First-principles data

Q: What does optB86b-vdW on r2SCAN geometries give for Ti migration by the vacancy mechanism in TiN (Fm-3m) (self-diffusion, rich limits set by the pure elements or spontaneous vacancies, ignoring other compounds) (remark: the same calculation in r2SCAN missed its lab check; diffusion in real samples may be far faster)?
A: The activation energy of diffusion with equilibrium vacancies (Ti-rich) is 6.39 eV and the activation energy of diffusion with equilibrium vacancies (N-rich) is 3.87 eV.